Relaxed structures from a DFT study of Y on Ga's site at the perfect basal screw dislocation in GaN (P63mc)

They can include metastable forms and reference structures, such as a clean host or a free molecule. Learned potentials proposed many of the starting structures, and made any amorphous part.

The defect in the perfect supercell (Ga287N288Y), relaxed in r2SCAN:
576
Lattice="16.5425 -15.5511 0 16.5425 15.5511 0 0 0 12.7345" pbc="T T T"
N 18.381 -13.419 0
Ga 14.702 -12.964 0
N 14.704 -11.008 0
N 20.238 -10.973 0
Ga 12.865 -10.371 0
Ga 18.381 -10.376 0
N 12.866 -8.418 0
N 18.381 -8.416 0
N 23.895 -8.417 0
Ga 9.192 -7.781 0
Ga 14.701 -7.772 0
Ga 20.218 -7.779 0
N 9.195 -5.828 0
N 14.705 -5.821 0
N 20.218 -5.825 0
N 25.731 -5.827 0
Ga 7.357 -5.192 0
Ga 12.867 -5.186 0
Ga 18.381 -5.187 0
Ga 23.894 -5.186 0
N 7.36 -3.238 0
N 12.869 -3.234 0
N 18.38 -3.234 0
N 23.891 -3.234 0
N 29.4 -3.237 0
Ga 3.747 -2.638 0
Ga 9.199 -2.598 0
Ga 14.707 -2.596 0
Ga 20.217 -2.595 0
Ga 25.728 -2.597 0
N 3.927 -0.723 0
N 9.21 -0.645 0
N 14.709 -0.643 0
N 20.217 -0.642 0
N 25.725 -0.644 0
N 31.243 -0.644 0
Y 1.845 -0.07 0
Ga 7.374 -0.009 0
Ga 12.873 -0.004 0
Ga 18.38 -0.004 0
Ga 23.889 -0.004 0
Ga 29.399 -0.006 0
N 7.358 1.947 0
N 12.869 1.949 0
N 18.38 1.949 0
N 23.891 1.949 0
N 29.405 1.948 0
Ga 3.7 2.635 0
Ga 9.196 2.586 0
Ga 14.707 2.588 0
Ga 20.217 2.588 0
Ga 25.729 2.587 0
N 9.192 4.54 0
N 14.706 4.542 0
N 20.218 4.541 0
N 25.732 4.54 0
Ga 7.355 5.181 0
Ga 12.866 5.176 0
Ga 18.381 5.18 0
Ga 23.895 5.177 0
N 12.864 7.128 0
N 18.381 7.134 0
N 23.898 7.128 0
Ga 9.19 7.771 0
Ga 14.701 7.763 0
Ga 20.216 7.776 0
N 14.696 9.712 0
N 20.217 9.735 0
Ga 12.861 10.361 0
Ga 18.381 10.392 0
N 18.383 12.383 0
Ga 14.697 12.948 0
N 15.618 -13.602 1.595
Ga 17.449 -12.916 1.609
N 11.946 -11.01 1.591
N 17.451 -10.973 1.607
Ga 15.614 -10.357 1.595
Ga 21.146 -10.357 1.598
N 10.11 -8.42 1.592
N 15.619 -8.407 1.592
N 21.14 -8.408 1.595
Ga 11.948 -7.78 1.592
Ga 17.462 -7.779 1.591
Ga 22.978 -7.776 1.592
N 6.442 -5.835 1.592
N 11.95 -5.827 1.592
N 17.462 -5.824 1.592
N 22.976 -5.824 1.592
Ga 10.113 -5.189 1.592
Ga 15.624 -5.186 1.592
Ga 21.137 -5.186 1.591
Ga 26.648 -5.189 1.592
N 4.618 -3.26 1.613
N 10.115 -3.236 1.592
N 15.625 -3.233 1.592
N 21.136 -3.234 1.591
N 26.645 -3.236 1.592
Ga 6.452 -2.601 1.599
Ga 11.952 -2.596 1.592
Ga 17.462 -2.595 1.591
Ga 22.973 -2.596 1.591
Ga 28.482 -2.598 1.593
N 6.496 -0.649 1.616
N 11.957 -0.643 1.592
N 17.463 -0.642 1.591
N 22.971 -0.643 1.591
N 28.478 -0.644 1.592
Ga 4.672 -0.011 1.613
Ga 10.121 -0.005 1.594
Ga 15.626 -0.004 1.591
Ga 21.135 -0.004 1.591
Ga 26.642 -0.005 1.591
Ga 32.108 -0.011 1.639
N 4.604 1.948 1.592
N 10.114 1.948 1.592
N 15.625 1.949 1.591
N 21.136 1.949 1.591
N 26.647 1.948 1.591
Ga 6.444 2.59 1.594
Ga 11.951 2.587 1.592
Ga 17.462 2.588 1.591
Ga 22.973 2.587 1.591
Ga 28.485 2.588 1.591
N 6.438 4.543 1.593
N 11.948 4.539 1.592
N 17.462 4.541 1.591
N 22.975 4.54 1.592
Ga 10.111 5.179 1.591
Ga 15.625 5.179 1.592
Ga 21.137 5.18 1.59
Ga 26.651 5.179 1.591
N 10.108 7.132 1.592
N 15.625 7.133 1.592
N 21.138 7.133 1.589
Ga 11.946 7.769 1.592
Ga 17.463 7.776 1.589
Ga 22.98 7.765 1.592
N 11.943 9.722 1.592
N 17.462 9.735 1.588
Ga 15.61 10.346 1.593
Ga 21.147 10.346 1.601
N 15.594 12.291 1.596
Ga 17.427 12.914 1.647
N 0.794 -0.721 1.794
N 18.379 -13.602 3.185
Ga 14.696 -12.961 3.187
N 14.699 -11.008 3.186
N 20.219 -11.008 3.182
Ga 12.862 -10.371 3.185
Ga 18.383 -10.357 3.191
N 12.866 -8.418 3.184
N 18.383 -8.407 3.187
N 23.895 -8.418 3.184
Ga 9.192 -7.782 3.184
Ga 14.703 -7.775 3.185
Ga 20.22 -7.772 3.186
N 9.195 -5.829 3.184
N 14.705 -5.823 3.185
N 20.219 -5.821 3.184
N 25.73 -5.828 3.184
Ga 7.358 -5.192 3.186
Ga 12.868 -5.187 3.184
Ga 18.38 -5.186 3.183
Ga 23.893 -5.187 3.184
N 7.366 -3.241 3.19
N 12.87 -3.235 3.184
N 18.38 -3.233 3.183
N 23.89 -3.234 3.184
N 29.395 -3.241 3.187
Ga 3.68 -2.603 3.185
Ga 9.201 -2.598 3.187
Ga 14.707 -2.596 3.183
Ga 20.217 -2.596 3.183
Ga 25.727 -2.597 3.184
N 3.677 -0.644 3.178
N 9.216 -0.645 3.192
N 14.71 -0.643 3.184
N 20.217 -0.643 3.183
N 25.724 -0.643 3.183
N 31.192 -0.649 3.216
Ga 1.822 -0.01 3.243
Ga 7.386 -0.002 3.201
Ga 12.873 -0.004 3.184
Ga 18.381 -0.004 3.183
Ga 23.888 -0.004 3.183
Ga 29.374 -0.003 3.196
N 12.87 1.949 3.184
N 18.38 1.949 3.183
N 23.891 1.949 3.183
N 7.361 1.951 3.188
N 29.399 1.951 3.186
Ga 3.677 2.587 3.182
Ga 9.198 2.589 3.185
Ga 14.707 2.587 3.183
Ga 20.217 2.588 3.183
Ga 25.729 2.587 3.183
N 9.194 4.542 3.184
N 14.705 4.54 3.183
N 20.218 4.542 3.183
N 25.732 4.54 3.183
Ga 7.356 5.18 3.185
Ga 12.867 5.177 3.183
Ga 18.38 5.179 3.182
Ga 23.894 5.177 3.184
N 12.864 7.13 3.184
N 18.379 7.133 3.182
N 23.896 7.13 3.185
Ga 9.19 7.771 3.184
Ga 14.702 7.765 3.186
Ga 20.221 7.763 3.186
N 14.698 9.716 3.188
N 20.223 9.712 3.188
Ga 18.386 10.346 3.193
Ga 12.86 10.359 3.185
N 18.391 12.291 3.205
Ga 14.687 12.951 3.191
N 15.621 -13.604 4.775
Ga 17.459 -12.959 4.778
N 11.944 -11.009 4.777
N 17.46 -11.007 4.777
Ga 15.621 -10.37 4.776
Ga 21.139 -10.371 4.775
N 10.11 -8.419 4.776
N 15.623 -8.416 4.775
N 21.138 -8.417 4.776
Ga 11.947 -7.78 4.776
Ga 17.461 -7.775 4.777
Ga 22.976 -7.779 4.776
N 6.436 -5.83 4.776
N 11.95 -5.827 4.776
N 17.462 -5.823 4.776
N 22.974 -5.826 4.775
Ga 10.113 -5.19 4.776
Ga 15.624 -5.186 4.776
Ga 21.137 -5.186 4.776
Ga 26.648 -5.19 4.776
N 4.601 -3.237 4.777
N 10.118 -3.237 4.778
N 15.626 -3.233 4.775
N 21.135 -3.233 4.775
N 26.642 -3.237 4.777
Ga 6.44 -2.599 4.776
Ga 11.954 -2.597 4.777
Ga 17.463 -2.595 4.775
Ga 22.972 -2.596 4.775
Ga 28.478 -2.598 4.778
N 0.908 -0.65 4.815
N 6.442 -0.644 4.777
N 11.96 -0.644 4.778
N 17.464 -0.642 4.775
N 22.97 -0.643 4.774
N 28.464 -0.646 4.784
Ga 4.603 -0.006 4.776
Ga 10.125 -0.004 4.781
Ga 15.628 -0.004 4.775
Ga 21.134 -0.004 4.774
Ga 26.634 -0.004 4.779
Ga 32.154 -0.01 4.782
N 4.598 1.948 4.775
N 10.116 1.949 4.777
N 15.625 1.949 4.775
N 21.135 1.949 4.774
N 26.644 1.949 4.776
Ga 6.437 2.588 4.776
Ga 11.952 2.588 4.776
Ga 17.463 2.587 4.775
Ga 22.973 2.587 4.775
Ga 28.482 2.589 4.777
N 6.434 4.541 4.775
N 11.949 4.54 4.776
N 17.462 4.54 4.775
N 22.975 4.539 4.775
Ga 10.111 5.179 4.776
Ga 15.624 5.176 4.776
Ga 21.138 5.176 4.776
Ga 26.649 5.179 4.776
N 10.109 7.132 4.776
N 15.622 7.128 4.777
N 21.139 7.128 4.777
Ga 11.946 7.769 4.776
Ga 17.46 7.764 4.777
Ga 22.977 7.769 4.776
N 11.943 9.721 4.777
N 17.458 9.715 4.779
Ga 15.621 10.359 4.776
Ga 21.141 10.36 4.777
N 15.62 12.313 4.776
Ga 17.46 12.95 4.784
N 18.383 -13.598 6.367
Ga 14.7 -12.965 6.367
N 14.702 -11.011 6.367
N 20.22 -11.009 6.367
Ga 12.865 -10.371 6.367
Ga 18.381 -10.369 6.367
N 12.867 -8.419 6.367
N 18.381 -8.416 6.367
N 23.894 -8.419 6.367
Ga 9.191 -7.781 6.367
Ga 14.705 -7.779 6.367
Ga 20.219 -7.778 6.367
N 9.193 -5.828 6.367
N 14.706 -5.826 6.367
N 20.218 -5.825 6.367
N 25.729 -5.828 6.367
Ga 7.356 -5.19 6.367
Ga 12.869 -5.188 6.367
Ga 18.381 -5.185 6.367
Ga 23.892 -5.189 6.367
N 7.359 -3.237 6.367
N 12.873 -3.236 6.367
N 18.381 -3.233 6.367
N 23.888 -3.236 6.367
N 29.402 -3.238 6.367
Ga 3.679 -2.599 6.367
Ga 9.197 -2.598 6.367
Ga 14.709 -2.595 6.367
Ga 20.217 -2.594 6.367
Ga 25.724 -2.598 6.367
N 3.681 -0.644 6.367
N 9.198 -0.643 6.367
N 14.712 -0.643 6.367
N 20.217 -0.642 6.367
N 25.716 -0.645 6.367
N 31.229 -0.647 6.367
Ga 1.843 0 6.367
Ga 7.36 -0.005 6.367
Ga 12.877 -0.004 6.367
Ga 18.381 -0.004 6.367
Ga 23.883 -0.004 6.367
Ga 29.394 -0.006 6.367
N 7.356 1.949 6.367
N 12.871 1.949 6.367
N 18.38 1.949 6.367
N 23.889 1.949 6.367
N 29.403 1.948 6.367
Ga 3.679 2.589 6.367
Ga 9.194 2.588 6.367
Ga 14.708 2.587 6.367
Ga 20.218 2.586 6.367
Ga 25.726 2.588 6.367
N 9.191 4.541 6.367
N 14.706 4.539 6.367
N 20.219 4.538 6.367
N 25.73 4.541 6.367
Ga 7.353 5.18 6.367
Ga 12.868 5.178 6.367
Ga 18.381 5.176 6.367
Ga 23.893 5.178 6.367
N 12.866 7.131 6.367
N 18.382 7.128 6.367
N 23.895 7.131 6.367
Ga 9.189 7.77 6.367
Ga 14.703 7.769 6.367
Ga 20.22 7.767 6.367
N 14.701 9.722 6.367
N 20.22 9.72 6.367
Ga 12.863 10.361 6.367
Ga 18.381 10.356 6.367
N 18.385 12.306 6.367
Ga 14.697 12.952 6.367
N 0.908 -0.65 7.919
N 15.621 -13.604 7.959
Ga 17.459 -12.959 7.956
N 11.944 -11.009 7.958
N 17.46 -11.007 7.957
Ga 15.621 -10.37 7.958
Ga 21.139 -10.371 7.959
N 10.11 -8.419 7.958
N 15.623 -8.416 7.959
N 21.138 -8.417 7.958
Ga 11.947 -7.78 7.958
Ga 17.461 -7.775 7.957
Ga 22.976 -7.779 7.959
N 6.436 -5.83 7.958
N 11.95 -5.827 7.958
N 17.462 -5.823 7.958
N 22.974 -5.826 7.959
Ga 10.113 -5.19 7.958
Ga 15.624 -5.186 7.958
Ga 21.137 -5.186 7.958
Ga 26.648 -5.19 7.958
N 4.602 -3.237 7.957
N 10.118 -3.237 7.956
N 15.626 -3.233 7.959
N 21.135 -3.233 7.959
N 26.642 -3.237 7.958
Ga 6.44 -2.599 7.958
Ga 11.954 -2.597 7.957
Ga 17.463 -2.595 7.959
Ga 22.972 -2.596 7.959
Ga 28.478 -2.598 7.956
N 6.442 -0.644 7.957
N 11.96 -0.644 7.956
N 17.464 -0.642 7.959
N 22.97 -0.643 7.96
N 28.464 -0.646 7.95
Ga 4.603 -0.006 7.959
Ga 10.125 -0.004 7.953
Ga 15.628 -0.004 7.959
Ga 21.134 -0.004 7.96
Ga 26.634 -0.004 7.955
Ga 32.154 -0.01 7.952
N 4.598 1.948 7.96
N 10.116 1.949 7.957
N 15.625 1.949 7.959
N 21.135 1.949 7.96
N 26.644 1.949 7.958
Ga 6.437 2.588 7.958
Ga 11.952 2.588 7.958
Ga 17.463 2.587 7.959
Ga 22.973 2.587 7.959
Ga 28.482 2.589 7.957
N 6.434 4.541 7.959
N 11.949 4.54 7.958
N 17.462 4.54 7.96
N 22.975 4.539 7.959
Ga 10.111 5.179 7.958
Ga 15.624 5.176 7.958
Ga 21.138 5.176 7.958
Ga 26.649 5.179 7.958
N 10.109 7.132 7.958
N 15.622 7.128 7.958
N 21.139 7.128 7.957
Ga 11.946 7.769 7.958
Ga 17.46 7.764 7.957
Ga 22.977 7.769 7.958
N 11.943 9.721 7.958
N 17.458 9.715 7.955
Ga 15.621 10.359 7.958
Ga 21.141 10.36 7.957
N 15.62 12.313 7.958
Ga 17.46 12.95 7.95
N 18.379 -13.602 9.549
Ga 14.696 -12.961 9.546
N 14.699 -11.008 9.549
Ga 12.862 -10.371 9.549
Ga 18.383 -10.357 9.543
N 18.383 -8.407 9.547
Ga 14.703 -7.775 9.549
Ga 20.22 -7.772 9.548
N 9.195 -5.829 9.55
N 14.705 -5.823 9.55
Ga 7.358 -5.192 9.549
N 7.366 -3.241 9.544
N 29.395 -3.241 9.547
Ga 3.68 -2.603 9.549
Ga 9.201 -2.598 9.547
N 9.216 -0.645 9.542
N 31.192 -0.649 9.518
Ga 1.822 -0.01 9.491
Ga 7.386 -0.002 9.533
Ga 12.873 -0.004 9.55
Ga 29.374 -0.003 9.538
N 7.361 1.951 9.546
N 29.399 1.951 9.548
Ga 9.198 2.589 9.549
N 9.194 4.542 9.55
Ga 7.356 5.18 9.549
N 23.896 7.13 9.55
Ga 14.702 7.765 9.548
Ga 20.221 7.763 9.549
N 14.698 9.716 9.546
N 20.223 9.712 9.546
Ga 18.386 10.346 9.541
Ga 12.86 10.359 9.549
N 18.391 12.291 9.529
Ga 14.687 12.951 9.544
N 20.219 -11.008 9.552
N 12.866 -8.418 9.55
N 23.895 -8.418 9.55
Ga 9.192 -7.782 9.55
N 20.219 -5.821 9.55
N 25.73 -5.828 9.551
Ga 12.868 -5.187 9.55
Ga 18.38 -5.186 9.551
Ga 23.893 -5.187 9.55
N 12.87 -3.235 9.55
N 18.38 -3.233 9.551
N 23.89 -3.234 9.55
Ga 14.707 -2.596 9.551
Ga 20.217 -2.596 9.551
Ga 25.727 -2.597 9.55
N 3.677 -0.644 9.556
N 14.71 -0.643 9.551
N 20.217 -0.643 9.552
N 25.724 -0.643 9.551
Ga 18.381 -0.004 9.551
Ga 23.888 -0.004 9.551
N 12.87 1.949 9.55
N 18.38 1.949 9.551
N 23.891 1.949 9.551
Ga 3.677 2.587 9.552
Ga 14.707 2.587 9.551
Ga 20.217 2.588 9.551
Ga 25.729 2.587 9.551
N 14.705 4.54 9.551
N 20.218 4.542 9.552
N 25.732 4.54 9.551
Ga 12.867 5.177 9.551
Ga 18.38 5.179 9.552
Ga 23.894 5.177 9.55
N 12.864 7.13 9.551
N 18.379 7.133 9.553
Ga 9.19 7.771 9.55
N 0.794 -0.722 10.94
N 15.618 -13.602 11.139
Ga 17.449 -12.916 11.125
N 11.946 -11.01 11.143
N 17.451 -10.972 11.127
Ga 15.613 -10.357 11.14
Ga 21.146 -10.357 11.136
N 10.11 -8.42 11.142
N 15.619 -8.407 11.142
N 21.14 -8.408 11.139
Ga 11.948 -7.78 11.142
Ga 17.462 -7.779 11.143
Ga 22.978 -7.776 11.142
N 6.442 -5.835 11.142
N 11.95 -5.827 11.142
N 17.462 -5.824 11.142
N 22.976 -5.824 11.143
Ga 10.113 -5.189 11.142
Ga 15.624 -5.186 11.142
Ga 21.137 -5.186 11.143
Ga 26.648 -5.189 11.142
N 4.617 -3.26 11.122
N 10.115 -3.236 11.142
N 15.625 -3.233 11.142
N 21.136 -3.234 11.143
N 26.645 -3.236 11.142
Ga 6.452 -2.601 11.135
Ga 11.952 -2.596 11.142
Ga 17.462 -2.595 11.143
Ga 22.973 -2.596 11.143
Ga 28.482 -2.598 11.141
N 6.496 -0.649 11.118
N 11.957 -0.643 11.142
N 17.463 -0.642 11.143
N 22.971 -0.643 11.143
N 28.478 -0.644 11.142
Ga 4.672 -0.011 11.121
Ga 10.121 -0.005 11.14
Ga 15.626 -0.004 11.143
Ga 21.135 -0.004 11.143
Ga 26.642 -0.005 11.143
Ga 32.108 -0.011 11.095
N 4.604 1.948 11.142
N 10.114 1.948 11.142
N 15.625 1.949 11.143
N 21.136 1.949 11.143
N 26.647 1.948 11.143
Ga 6.444 2.59 11.14
Ga 11.951 2.587 11.142
Ga 17.462 2.588 11.143
Ga 22.973 2.587 11.143
Ga 28.485 2.588 11.143
N 6.438 4.543 11.141
N 11.948 4.539 11.142
N 17.462 4.541 11.143
N 22.975 4.54 11.143
Ga 10.111 5.179 11.143
Ga 15.625 5.179 11.142
Ga 21.137 5.18 11.144
Ga 26.651 5.179 11.143
N 10.108 7.132 11.143
N 15.625 7.133 11.142
N 21.138 7.133 11.145
Ga 11.946 7.769 11.143
Ga 17.463 7.776 11.145
Ga 22.98 7.765 11.143
N 11.943 9.722 11.142
N 17.462 9.735 11.146
Ga 15.61 10.346 11.141
Ga 21.147 10.346 11.133
N 15.594 12.291 11.138
Ga 17.427 12.914 11.087
